| compound | theory | remark | log10 of the rate constant for desorption in s⁻¹ at 200 °C | log10 of the rate constant for desorption in s⁻¹ at 300 °C | log10 of the rate constant for desorption in s⁻¹ at 400 °C |
|---|---|---|---|---|---|
| BH2Br adsorbed on Mo(110) | detailed balance with unit sticking on rev-vdW-DF2 | this method missed its lab check on binding energies; some starts fell apart, so it may be short-lived | -13.8 | -8.4 | -4.7 |
| WOCl4 on W(110) | detailed balance with unit sticking on RPBE//rev-vdW-DF2 | the same calculation in rev-vdW-DF2 missed its lab check on binding energies; some starts fell apart, so it may be short-lived | -10.2 | -5.4 | -2.0 |
| atomic I adsorbed on Si-terminated HfSi(210) (axes b < c < a) | detailed balance with unit sticking on optB88-vdW//rev-vdW-DF2 | the same calculation in rev-vdW-DF2 missed its lab check on binding energies | -17.4 | -11.9 | -8.1 |
| SiI3CH3 adsorbed on Si-terminated tetragonal MoSi2(112) | detailed balance with unit sticking on r²SCAN+rVV10//rev-vdW-DF2 | the same calculation in rev-vdW-DF2 missed its lab check on binding energies | 9.6 | 10.8 | 11.7 |
| CF3CHO on Rh(211) | detailed balance with unit sticking on r²SCAN+rVV10//rev-vdW-DF2 | the same calculation in rev-vdW-DF2 missed its lab check on binding energies; the slab's lower magnetic state isn't used | -1.7 | 1.6 | 3.9 |
| RhCl3/RhSi(011) (MnP-type, Si-terminated, axes b < a < c) | detailed balance with unit sticking on RPBE//rev-vdW-DF2 | the same calculation in rev-vdW-DF2 missed its lab check on binding energies; some starts fell apart, so it may be short-lived | -17.0 | -10.9 | -6.6 |
| adsorbed Al(CH2CHCH2)I2 on Al/Ir-terminated IrAl(110) | detailed balance with unit sticking on r²SCAN+rVV10//rev-vdW-DF2 | the same calculation in rev-vdW-DF2 missed its lab check on binding energies | -24.3 | -16.7 | -11.4 |
| Br atom adsorbed on the Al/Sc-terminated (111) surface of Al3Sc | detailed balance with unit sticking on RPBE//rev-vdW-DF2 | the same calculation in rev-vdW-DF2 missed its lab check on binding energies | -18.0 | -12.4 | -8.6 |